{"formula": "Sc2Ni6Si", "sg": "P-3m1", "case": "(0001) surface, 21.2 Å film", "xc": "HSE06", "remark": "doubtful: it includes the strain energy of another functional's geometry", "surface energy σ [J/m²]": 1.50}
{"formula": "ordered Mg₂In₂.₅Ga₀.₅", "sg": "No. 2", "case": "(001) slab, 13.5 Å thick", "xc": "HSE06", "remark": "doubtful: it includes the strain energy of another functional's geometry", "surface energy σ [J/m²]": 0.61}